Calculated properties

Q: What does a mean-field microkinetic model on rev-vdW-DF2 (worse than guessing on published processes) give for plasma-free ALD of Mo metal on Mo(110) by successive pulses of Mo(C$_6$H$_6$)(CO)$_3$, O$_2$ and CH$_3$OH (doses: 10 Pa for 2 s then 100 Pa for 10 s then 100 Pa for 10 s, with 5 s purges) (remark: this model missed its lab check; the model has no sink for the precursor's carbon, so any that stays limits growth; saturation is unsure, as dense layers rebuild the surface; self-limited growth; may be a numerical spike)?
A: The net Mo deposition per ALD cycle at 200 °C is 1.9 atoms/nm².